{"formula": "Ga₃CuAs₂Se₂", "sg": "P4̄m2", "xc": "GGA-PBEsol", "ΔHf [eV/atom]": -0.38}
{"formula": "lithium thallium iodide (Li₂TlI₃)", "sg": "P4̄m2", "xc": "vdW-DF3-opt1", "ΔHf [eV/atom]": -1.27}
{"formula": "lead cadmium tin telluride (Pb₂CdSnTe₄)", "sg": "P2/m", "xc": "r²SCAN", "ΔHf [eV/atom]": -0.41}
{"formula": "Ti-Ru-Co-Ga compound TiRuCoGa", "sg": "F4̄3m", "xc": "SevenNet-0 (machine-learned potential)", "ΔHf [eV/atom]": -0.61}
{"formula": "In₅Sb₃Se₃", "sg": "Pmm2", "xc": "vdW-DF-cx", "remark": "doubtful: it includes the strain energy of another functional's geometry", "ΔHf [eV/atom]": -0.18}
{"formula": "Sc4In3N7", "sg": "R3m", "xc": "BEEF-vdW", "ΔHf [eV/atom]": -0.91}
{"formula": "rubidium sodium phosphide (RbNa₂P)", "sg": "R3̄m", "xc": "HSE", "ΔHf [eV/atom]": -0.28}
{"formula": "lanthanum palladium zinc silicide (LaPdZnSi₂)", "sg": "I4̄m2", "xc": "r²SCAN", "ΔHf [eV/atom]": -0.80}
{"formula": "hafnium tantalum nitride (HfTaN₂)", "sg": "P3̄m1", "xc": "GGA-PBEsol", "ΔHf [eV/atom]": -1.32}
{"formula": "BaSiS3", "sg": "C2/m", "xc": "r²SCAN", "ΔHf [eV/atom]": -1.58}
{"formula": "In5Ga3Sb8", "sg": "R3m", "xc": "LDA", "remark": "doubtful: it includes the strain energy of another functional's geometry", "ΔHf [eV/atom]": -0.07}
{"formula": "Fe-Ru-Cu-Al compound FeRuCuAl₃", "sg": "I4/mmm", "xc": "HSE", "ΔHf [eV/atom]": -0.36}